1. titanium(III) sulfide (Pbcn, no. 60), treated as non-magnetic: r2SCAN+rVV10 enthalpy of formation -1.51 eV atom⁻¹